DFT results

MgLa2GeO6 (space group R-3) / DFT-LDA / calculated widest band gap in the vicinity of the Fermi level: 4.274 eV / calculated occupied-unoccupied gap: 4.274 eV
L10 CoNi / DFT (PBEsol) / atomic volume: 10.4 Å3/atom
elpasolite-type K2LiFeF6, Cl at the F position, 1 in 24 / r2SCAN meta-GGA / energy of substitution: 2.75 eV
GdZnSn2(101) surface (space group P4/nmm), 11.9 Å film / DFT (PBEsol) / E_vac − E_F: 4.37 eV
Pd3Te4 (space group C2/m), neutral missing Pd atom (7-fold site), 28-atom cell / HSE06 hybrid DFT / DOS near E_F (about ±0.4 eV): 0.431 states/eV per atom
HfCo6Ge4Si2 (space group P312), Pb at the Ge position (site 1 of 3), 1 in 12 / OFR2 (remark: doubtful: it includes the strain energy of another functional's geometry) / energy of substitution: 2.81 eV
Cu2ZnGeS2Se2 (space group Fmm2), neutral Cu on the S site, 40-atom cell / DFT-LDA (remark: doubtful) / cell spin magnetic moment: 0.000 μ_B / largest on-site spin moment: 0.000 μ_B
AlB2N2P (space group I-4m2), (100) surface, 7.4 Å film / HSE06 hybrid DFT / electron affinity (EA): 3.89 eV
CaMn4Ge6(001) surface (space group I-42m), 4.4 Å film / HSE06 hybrid DFT / magnetic moment per atom: 1.39 Bohr magnetons per atom
SnSi6Ge5 (space group P1) / DFT-LDA (remark: doubtful: it includes the strain energy of another functional's geometry) / formation enthalpy: 0.16 eV/atom
Ca3Pt3NiPd2Ge6 (space group F222) / DFT (PBEsol) / v_t (polycrystal): 1.757 km/s / Debye temperature from elastic wave velocities: 224.9 K
MgCd2S2Se (space group Cm), neutral Mg self-interstitial, 36-atom cell, from the pure elements / MS0 (remark: doubtful: it includes the strain energy of another functional's geometry) / formation energy: 1.30 eV